Formula	Symmetry	Method	Remark	Result
BaMnSnF6	P3	r2SCAN+U	-	ratio of bulk modulus to shear modulus 2.23; longitudinal sound velocity 3.99 km/s; shear-wave speed cs 2.11 km/s; average sound velocity 2.36 km/s; Debye temperature 282 K; minimum lattice thermal conductivity κ_min 0.73 W m-1 K-1
Zn₂Pt₃W	P4/mmm	DFT (r2SCAN)	-	N(EF) with SOC 0.40 per eV per atom; cohesive energy including spin-orbit coupling 4.79 eV/atom
ordered K₁.₅Na₀.₅ZrTe₃	C2/m	r2SCAN+rVV10	-	average Bader volume per K atom 22.2 Å³; average Bader volume per Na atom 9.8 Å³; average Bader volume per Zr atom 15.5 Å³; average Bader volume per Te atom 48.5 Å³
C8H2Cl5N	P21/m	r2SCAN+rVV10 shifted to the HSE06 gap	-	direct absorption onset at α = 1 μm⁻¹ 3.73 eV; computed optical absorption onset relative to Eg 0.26 eV; direct absorption onset at α = 10 μm⁻¹ 3.99 eV; direct absorption coefficient at 589 nm 0.00 per μm; theoretical maximum power conversion efficiency of a 0.5 μm thick solar cell from direct absorption 0.7 %
AuCoZr	Cmcm	DFT (r2SCAN)	-	E_form -0.41 eV/atom
DyZn	Pm-3m	DFT (r2SCAN)	-	mean net atomic charge of Dy from Bader analysis 1.32 e; mean net atomic charge of Zn from Bader analysis -1.32 e
ErKTe₄	P4/nbm	r2SCAN+rVV10 shifted to the HSE06 gap	-	no(589 nm) 5.05; refractive index along the c axis at 589 nm 2.59
N₂H₈VF₅	Pnma	hybrid DFT (HSE06)	-	max. abs. magnetic moment per V atom (within atomic spheres) 1.52 Bohr magnetons
HfLiRbS₃	Cmcm	DFT (r2SCAN)	-	minimum lithium–sulfur bond distance d_min 2.31 angstrom; minimum hafnium–sulfur bond distance d_min 2.57 angstrom; minimum rubidium–sulfur bond distance d_min 3.33 angstrom
AuNiV₂	P4/mmm	DFT (r2SCAN)	With all its spins parallel, the crystal lies 69 meV per spin above this order in r2SCAN, which is far less than in the model. So its spins don't follow the model, and none of these values can be relied on	AFM ordering temperature (TN) 553 K; MFA critical temperature Tc 779 K; θCW -1070 K; bandwidth of spin-wave excitations 257 meV; speed of the fastest magnons 78 km/s
Ag5Au6Al	Cmmm	DFT (r2SCAN)	-	stiffness coefficient c11 147 GPa; stiffness coefficient c12 111 GPa; stiffness coefficient c13 126 GPa; stiffness coefficient c22 147 GPa; stiffness coefficient c23 122 GPa; stiffness coefficient c33 148 GPa
HfCs₂Te₃O₁₂	R3̄m	DFT (r2SCAN)	-	DOS effective mass md* of the conduction band 0.42 m₀; effective DOS Nc (T = 300 K) 6.8e+18 cm⁻³; energy separation between the two lowest conduction bands 3.14 eV; effective mass (holes) 2.9 m₀; hole DOS effective mass 8.5 m₀; Nv at 300 K 6.2e+20 cm⁻³
TaNb5Ru4	C2/m	DFT (r2SCAN)	-	bulk modulus 240 GPa
Cu₂UBa₂As₄	C2/m	r2SCAN+rVV10	-	N_5d(EF) of Ba in states/(eV·Ba atom) 0.28; N_6d(EF) of U in states/(eV·U atom) 0.15; N_5f(EF) of U in states/(eV·U atom) 0.82; N_3d(EF) of Cu in states/(eV·Cu atom) 0.43; N_4s(EF) of As in states/(eV·As atom) 0.014; N_4p(EF) of As in states/(eV·As atom) 0.63
Sc4IrAu2Zn	R-3m	DFT (r2SCAN)	-	modulus of elasticity in shear 42.0 GPa; elastic modulus 112 GPa; transverse contraction ratio 0.34; density ρ 9.33 g/cm³; bulk modulus 115 GPa; A^U 0.54
MgGeBr₄	C2/m	r2SCAN+rVV10	-	Ge 4s orbital occupancy per atom 2.0; barycentre of the filled part of the Ge 4s band referenced to the valence band edge Ev -6.23 eV; Ge 4p orbital occupancy per atom 1.6; Br 4p orbital occupancy per atom 5.5; barycentre of the filled part of the Br 4p band referenced to the valence band edge Ev -2.64 eV
VP₄O₁₂	Pbcn	r2SCAN+U	-	electron effective mass m* 16.00 m₀
GaPd₁₄Ni	Amm2	DFT (r2SCAN)	-	average Bader volume per Ni atom 11.2 Å³; average Bader volume per Pd atom 15.2 Å³; average Bader volume per Ga atom 11.6 Å³
SnCuBiS₄	Imma	DFT (r2SCAN)	-	modulus of elasticity in shear 27.2 GPa; elastic modulus 72.0 GPa; transverse contraction ratio 0.32; density ρ 5.46 g/cm³; bulk modulus 67.6 GPa; A^U 0.27
clinopyroxene CrLiGe₂O₆	P2₁/c	r2SCAN+U	-	Cr 3d orbital occupancy per atom 4.0; barycentre of the filled part of the Cr 3d band referenced to the valence band edge Ev -2.11 eV; Ge 4s orbital occupancy per atom 0.5; barycentre of the filled part of the Ge 4s band referenced to the valence band edge Ev -8.20 eV; Ge 4p orbital occupancy per atom 1.0; barycentre of the filled part of the Ge 4p band referenced to the valence band edge Ev -5.09 eV
Ca8Al2Bi	Immm	DFT (r2SCAN)	-	mean atomic volume 32.1 Å³ per atom
Au₈Fe	I4/mmm	DFT (r2SCAN)	-	density ρ 17.6 g/cm³
AlIr₅Sc₂B₂	P4/mbm	DFT (r2SCAN)	-	ρλ along the worst axis 314 ×10⁻¹⁶ Ω m²
IrCeGe₃	I4mm	DFT (r2SCAN)	-	ρλ along the worst axis 35.1 ×10⁻¹⁶ Ω m²